At the DFT-r2SCAN level, HfZr2Ag (space group Cmmm) shows an atomic volume of 21 A^3/atom. According to optB88-vdW, ZnSiAs2 (zinc silicon diarsenide) (space group R3m) (+2% biaxial strain parallel to (11-20)) (remark: without LO-TO splitting) has a highest Γ-point phonon frequency of 390 cm⁻¹. According to DFT-r2SCAN, Cu2 Li1 Si1 (space group Fm-3m) has an E_form of -0.2 eV atom⁻¹. At the PET-OMAD-S (machine-learned potential) level, Si1 V1 Zr1 (space group P4/nmm) (remark: without LO-TO splitting) shows a highest Γ-point phonon frequency of 376 cm⁻¹. According to WC, Au2 Cu3 Sn1 (space group C2/m) has an electronic density of states near the Fermi level (within about 0.2 eV) of 0.302 states/eV per atom. According to PET-MAD-S 1.6+D3(BJ) (machine-learned potential), Ag2CdSiTe4 (space group I-42m) (on the lattice of Ag2CdGeTe4) has a softest optical mode frequency at q = 0 (negative if unstable) of 34.56 cm⁻¹. At the r2SCAN+SOC level, ReB3 (rhenium triboride) (space group R-3m) shows an E_form of -0.1 eV atom⁻¹. According to DFT-r2SCAN, Al1 Au2 Cd1 (space group Cm) has an E_form of -0.2 eV atom⁻¹. At the optB86b-vdW level, Br6 Cd1 In1 V1 (space group P312) (remark: doubtful: it includes the strain energy of another functional's geometry) shows an E_form of -1.1 eV atom⁻¹. According to evGW0@r2SCAN, Cs2Ge2BrCl5 (space group Cm) has a computed Eg^dir of 4.874 eV. According to SCAN, Al1 Cu1 Pt2 (space group Pmmm) has an electronic density of states near the Fermi level (within about 0.2 eV) of 0.230 states/eV per atom and an energy per atom referenced to the I4/mmm structure of 18.71 meV/atom. At the r2SCAN+SOC level, Al1 Mg6 Si1 (space group P4/mmm) shows an E_form of 0.0 eV atom⁻¹. At the PET-OMat-S (machine-learned potential) level, Bi1 Br6 Mg1 Rb1 (space group P312) (with the lattice vectors of CsMgBiBr6) shows a softest optical mode frequency at q = 0 (negative if unstable) of 31.94 cm⁻¹. At the DFT-HSE06 level, Ag1 Cu1 S4 W1 (space group I222) (remark: doubtful: it includes the strain energy of another functional's geometry) shows a formation energy referenced to the I-42m phases of Cu2WS4 and Ag2WS4 of -4.340 meV/atom. According to DFT-HSE06, Mn2C (space group Pnnm) (remark: doubtful) has a softest optical mode frequency at q = 0 (negative if unstable) of 101.7 cm⁻¹. According to DFT (LDA), BeInAlSe4 (space group I-4) has an E_form of -0.7 eV atom⁻¹.